{"compound": "gaseous Mo(NtBu)(NH2)2", "system": "name: diamido(tert-butylimido)molybdenum", "method": "ωB97X-D3(BJ)", "remark": "a ground state's spin is unsure", "shortest Mo–N bond length (central atom to ligand) [Å]": 1.683, "longest Mo–N distance from the central atom to a ligand [Å]": 1.943, "θ_min(N–Mo–N) [degrees]": 112, "widest N–Mo–N angle [degrees]": 135}
{"compound": "gaseous Mo((CH3)3CN)2(N(CH3)2)2", "method": "PBE0-D3(BJ)", "minimum Mo–N distance between the central atom and the ligands [Å]": 1.740, "longest Mo–N distance, centre to ligand [Å]": 1.96, "intrinsic atomic orbital charge of the central Mo atom [e]": 1.40, "central-atom Mo net charge from Bader charge analysis [e]": 2.31}